With DFT (r2SCAN), we obtain for the (0001) β-Si3N4 surface (7.3 Å thick film) a CBM depth below vacuum of 3.64 eV. In experiments on Si3N4 (amorphous), the electron affinity is 2.1 eV.